DFT results

rev-vdW-DF2//r²SCAN+rVV10 predicts that the reaction C3H7O* → C3H7* + O* at a full inhibitor layer of isopropanol (bound by iPrOH → C3H7O* + ½ H2; 4.0 per nm²) on bare W(110) (1.48 nm² cell) (remark: r2SCAN+rVV10 missed its lab check on layers' densities and losses; a higher saddle may lie on the way; an unconfirmed saddle; its electronic state is in doubt) has an activation barrier of 0.64 eV.